First-principles data

Hf4SbN4Te (space group #164)
functional: r2SCAN
cell volume per atom: 16.4 Å³/atom